At the r²SCAN+rVV10 level, Y2C (Fd-3m) shows a largest atomic moment of 0.04 μB, a magnetisation of 0.08 T and a size of the spin polarisation at Fermi level of 12 %.
At the DFT-PBEsol level, ZrGeSb (Pnma) shows a net moment of 0.00 μB per atom.